Calculated properties

Task: estimate the r2SCAN ΔSCF on r2SCAN+rVV10 geometries result for a surface Hf atom (bonded to 6 O; 0.9 Å below the adsorbate-free surface's top heavy atom) beside intact adsorbed BCl3 on bare monoclinic-phase HfO2 (001) substrate (at a coverage of 0.95/nm²) (remark: its lab check passed, but had no case like this; the surface is metastable, as it has a lower form; at best metastable, as a reacted form is lower; a bond of the surface opens; less sure for a transition metal in a compound).
Answer: ΔBE(Hf 4f7/2) vs. the substrate peak -0.02 eV, initial-state term of ΔEB(Hf 4f7/2) relative to the substrate line -0.16 eV and ΔBE_final(Hf 4f7/2) vs. substrate peak 0.14 eV